DFT results

[GGA-PBEsol] Hf5Si3 (I4/mcm): density = 11.34 g/cm³, energy above competing phases = 68 meV/atom, states at Fermi level = 0.94 per eV per atom [lab value: Hf5Si3 (D8_8, P63/mcm): density 10.8 g/cm³ (possibly stabilised by C, N, O or B impurities, X-ray density)]
[r²SCAN+U] SrMnO2 (R-3m): density = 5.26 g/cm³